{"formula": "AgBaBiSr", "sg": "F-43m", "xc": "r2SCAN meta-GGA", "remark": "doubtful: the gap is so narrow that the bands may be inverted", "hole mass (harmonic mean over directions) [m_e]": 0.184}
{"formula": "BaPb2Te3", "sg": "P-3m1", "case": "+1% biaxial strain in the (0001) plane", "xc": "r2SCAN meta-GGA", "hole mass (harmonic mean over directions) [m_e]": 0.352, "median energy of the optical transitions [eV]": 3.185, "energy relative to the unstrained cell [meV/atom]": 1.109, "mean in-plane stress, positive in tension [GPa]": 0.480}
{"formula": "MgS4TeZn4", "sg": "Imm2", "xc": "DFT (PBEsol)", "hole mass (harmonic mean over directions) [m_e]": 0.514}
{"formula": "C3H9In", "sg": "P42/n", "xc": "rVV10", "remark": "doubtful", "hole mass (harmonic mean over directions) [m_e]": 5.274}
{"formula": "PPbRb", "sg": "P63mc", "xc": "MVS", "hole mass (harmonic mean over directions) [m_e]": 0.559}
{"formula": "C12H8N2O4", "sg": "P-1", "case": "at 4 GPa", "xc": "PBEsol+D3(BJ)", "remark": "doubtful", "hole mass (harmonic mean over directions) [m_e]": 4.351}
{"formula": "CaO6PRaSc", "sg": "F-43m", "xc": "DFT (PBEsol)", "remark": "doubtful", "hole mass (harmonic mean over directions) [m_e]": 1.579}
{"formula": "HgSe3TeZn3", "sg": "R3m", "xc": "r2SCAN meta-GGA", "hole mass (harmonic mean over directions) [m_e]": 0.193}
{"formula": "disilver trioxide", "sg": "Fdd2", "case": "+2% biaxial strain in the (100) plane, other dimensions held", "xc": "DFT (PBEsol)", "hole mass (harmonic mean over directions) [m_e]": 3.069, "energy relative to the unstrained cell [meV/atom]": 5.701, "mean in-plane stress, positive in tension [GPa]": 3.981}
{"formula": "AgBa2O6Sb", "sg": "I4/m", "case": "+1.2% uniaxial strain along [001]", "xc": "revTPSS", "remark": "doubtful", "hole mass (harmonic mean over directions) [m_e]": 2.046}
{"formula": "Cl2GeLa2", "sg": "R-3m", "xc": "r2SCAN+D3(BJ)", "hole mass (harmonic mean over directions) [m_e]": 0.879}
{"formula": "BrIK2O8", "sg": "I-4m2", "xc": "TPSS", "hole mass (harmonic mean over directions) [m_e]": 3.513}